Calculated properties

Task: estimate the r2SCAN+rVV10 result for C14H12N2O2 [P21/c].
Answer: energy of formation -0.10 eV/atom

Task: estimate the DFT-r2SCAN result for Mg2RhAu [P4/mmm, No. 123].
Answer: energy of formation -0.59 eV/atom

Q: What does DFT-r2SCAN give for AgBi2TeO8 [C2/m, No. 12]?
A: The resistivity times mean free path along worst axis is 51.6 ×10⁻¹⁶ Ω m².

Task: estimate the r2SCAN+rVV10 shifted to the HSE06 gap result for C2H8BrN [C2/c, No. 15].
Answer: refractive index at long wavelengths 1.61, electronic permittivity 2.58, refractive index at 589 nm 1.62, birefringence at long wavelengths 0.024, birefringence at 589 nm 0.026 and Abbe number 45

Task: estimate the DFT-r2SCAN result for NpPd5Al2 [I4/mmm, No. 139].
Answer: mean Bader basin volume (Np) 18.9 Å³, mean Bader basin volume (Pd) 19.7 Å³ and mean Bader basin volume (Al) 5.9 Å³

Q: What does r2SCAN + SOC give for SnIr2S5 [P2/m, No. 10]?
A: The valence spin splitting is 0.00 meV, the valence spin splitting coefficient α is 0.00 eV Å, the conduction spin splitting is 0.00 meV and the conduction spin splitting coefficient α is 0.00 eV Å.

Q: What does r2SCAN+rVV10 give for dehydroxylated pyrophyllite (Al2Si4O11) [P-1, No. 2]?
A: The hole mass (at 30° from a) is 3.1 m_e and the hole mass (at 30° from the normal to the ac plane) is 8.2 m_e.

Q: What does r2SCAN+rVV10 give for AlAsSe4 [C2/c]?
A: The bulk over shear modulus is 2.13, the longitudinal sound speed is 2.38 km/s, the transverse sound speed is 1.28 km/s, the mean sound speed is 1.43 km/s, the Debye temperature is 138 K and the minimum lattice thermal conductivity is 0.29 W/(m K).

Task: estimate the DFT-HSE06 result for BiScSe [P4/nmm, No. 129].
Answer: calculated band gap 0.00 eV

Task: estimate the r2SCAN+rVV10 result for CsPaCl14 [P1, No. 1].
Answer: hole mass (at 11° from [1−10]) 5.7 m_e and hole mass (at 18° from [110]) 6.8 m_e

Task: estimate the DFT-r2SCAN result for Hf4Al11Si [Pmmm].
Answer: shear modulus 85.3 GPa, Young's modulus 205 GPa, Poisson ratio 0.20, density 6.47 g/cm³, hydrostatic bulk modulus 115 GPa and universal anisotropy index 0.10

Q: What does DFT-r2SCAN give for CuAu6 [R-3m, No. 166] (remark: elastically unstable)?
A: The elastic constant (C11) is 192 GPa, the elastic constant (C12) is 141 GPa, the elastic constant (C13) is 119 GPa, the elastic constant (C33) is 210 GPa, the elastic constant (C44) is 6.6 GPa and the elastic constant (C14) is 22.7 GPa.